Simulation summary

With r2SCAN on HSE06 geometries, we obtain for the complex formed by a substitutional germanium dopant and interstitial chromium (Ge_Si–Cr_i) in diamond cubic silicon in #227 (charge +1, spin 5/2, about C2v symmetry, nucleus: Cr with 9 Si at 2.47 to 2.76 Å and 1 Ge at 2.78 Å, part of the defect and with the most spin) (remark: not checked against measurements) a ⁵³Cr quadrupole coupling constant of 0.12 MHz.
Calculations on a chromium dopant on a hafnium site (CrHf) in monoclinic hafnia (charge -2, spin 2, about C1 symmetry, nucleus: Cr with 4 O at 1.98 to 2.13 Å, part of the defect and with the most spin) with HSE06 (remark: not checked against measurements) yield a ⁵³Cr quadrupole coupling constant of -11.5 MHz and a quadrupole asymmetry parameter of 0.06.